{"compound": "Al4 Te1", "space_group": "P42/nmc, tetragonal", "method": "DFT (PBEsol)", "formation energy [eV/atom]": 0.22}
{"compound": "MnFe2Ni9", "space_group": "P4/mmm", "method": "DFT (PBEsol)", "remark": "doubtful: it includes the strain energy of another functional's geometry", "formation energy [eV/atom]": -0.08}
{"compound": "Cd3 O2 Se1", "space_group": "P-3m1, trigonal", "method": "LAK", "formation energy [eV/atom]": -1.00}
{"compound": "Ni1 Pt1 Zr2", "space_group": "P4/mmm, tetragonal", "method": "r2SCAN meta-GGA", "remark": "doubtful: it includes the strain energy of another functional's geometry", "formation energy [eV/atom]": -0.66}